Simulation summary

* Si hopping along Si⁴⁺-S(for O)-Si⁴⁺ in amorphous SiO2, model B (across 9: Si-O-Si 129°) at -3.9% strain with charge +1: HSE06 (CP2K, on relaxed structures, arrangements: 3, force limit: 0.015, mesh basis: TZV2P) total-energy change for the migration step 0.230 eV
* a-Ti$_{0.62}$(Si,Ge)0.38/Si$_{0.5}$Ge$_{0.5}$ junction (sample 4) with one Ge atom of the amorphous film (site 6, next to 7 Ti and 2 Si) replaced by S: HSE06 (VASP, unrelaxed, k points: 2, spin: True) impurity segregation energy from the bulk -2.54 eV, n-SBH change -0.026 eV
* oxygen adsorbed on a single atomic layer of silver on gold (111) subjected to +2% strain: r²SCAN (our DFT code, four layers) adsorption energy of oxygen at a coverage of 1/4 ML -0.67 eV
* O-doped Mo Σ9(114) grain boundary (small-volume substitutional site): r²SCAN grain boundary segregation energy per defect -2.06 eV, grain boundary energy per unit area 0.55 J/m2, grain boundary excess volume 0.610 Å, resistance-area product 1.054 fΩ m²
* Mo Σ27(552) GB with interstitial C at site 2 and S substituting for Mo at the compressed site: r²SCAN (VASP, on a learned potential's structure, grain ang: 15, mesh ang: 32, relaxed ang: 10) grain boundary segregation energy per defect -2.37 eV
* Ru (10$\bar{1}$2) grain boundary with C at interstitial site 3 and substitutional S at the tight site: r²SCAN (our DFT code, on a learned potential's structure, mesh ang: 32) grain boundary segregation energy per defect -0.92 eV
* O/Mo(110) after exposure to 1000 L of O$_{2}$ at 250 K: kinetic Monte Carlo on BEEF-vdW (VASP) oxygen coverage θ$_{O}$ 1 ML
* a (11-22) grain boundary in Ru with O in hole 3: r²SCAN (VASP, on a learned potential's structure, cutoff ev: 450, mesh ang: 32, semicore: True) grain boundary segregation energy per defect -0.31 eV, grain boundary energy per unit area 0.58 J/m2
* a Σ5(310) grain boundary in Cu: r²SCAN grain boundary energy per unit area 0.97 J/m2, grain boundary excess volume 0.283 Å, resistance-area product 0.151 fΩ m²
* Cu hopping along O-Si⁴⁺-O in amorphous SiO2, model B (around 70: Si-O-Si 132° and 141°) with charge +1: HSE06 (VASP, on relaxed structures, arrangements: 3, cutoff ev: 520, force limit: 0.025, mesh: 1, relaxer: hse06, test path: True) activation barrier E$_{a}$ for the diffusion jump 3.03 eV
* a (10-14) grain boundary in Ru with C in hole 1: r²SCAN (our DFT code, on a learned potential's structure, transmission mesh ang: 130) resistance-area product 0.66 fΩ m²
* oxidative addition of the H$_{3}$Si–SiHCl$_{2}$ bond to SiH$_{2}$: CCSD(T) at the basis limit insertion TS energy relative to isolated reactants 5.26 kJ/mol, energy change of the reaction -231.16 kJ/mol
* oxygen adsorbed on a single atomic layer of rhodium on osmium (0001) subjected to +1.6% strain: BEEF-vdW (Quantum ESPRESSO, free layers: 3, k points: 12, layers: 6) adsorption energy of oxygen at a coverage of 1/4 ML -1.80 eV, Φ(1/4 ML) − Φ(clean) 0.63 eV
* oxygen left on a one-atom-thick palladium overlayer on the (111) face of gold by an exposure of 30 L to O$_{2}$ at 200 K: r²SCAN (VASP) adsorption energy of the last O atoms added -1.45 eV, integral adsorption energy per O atom -1.45 eV
* substitutional Ga on Si site 2 (2 Ge and 2 Si neighbors) in layer 4 of the a-Ti$_{0.62}$(Si,Ge)0.38/Si$_{0.5}$Ge$_{0.5}$ interface (sample 1): r²SCAN change in volume relative to the undoped structure 0.992 Å3, residual ΔE after dopant removal 0.0012 eV, magnitude of the irreversible volume change left after dopant removal 0.45 Å3
* Al substituting for Si in plane 5 (site 2, 4 Si neighbors) at the a-Ti$_{0.50}$Si$_{0.50}$/Si interface, sample 20: r²SCAN change in volume relative to the undoped structure 2.35 Å3, residual ΔE after dopant removal 0.00045 eV, magnitude of the irreversible volume change left after dopant removal 0.20 Å3